PBE0 run on HfZrO4 (Pc), Ga on Hf's site next to W on Hf's site, an ordered alloy (remark: some electrons of Ga_Hf–W_Hf(-4) may be the host's own; a level of Ga_Hf–W_Hf may be missing) finished: E(−2/−4) - E_VBM = 5.53 eV
HSE06 hybrid DFT run on ilmenite-type ZnGeO3 (#148), Ge_i defect (remark: further charges may be stable) finished: E(+4/+2) - E_VBM = 3.11 eV, E_CBM - E(+4/+2) = 1.31 eV, E(+2/0) - E_VBM = 4.33 eV, E_CBM - E(+2/0) = 0.09 eV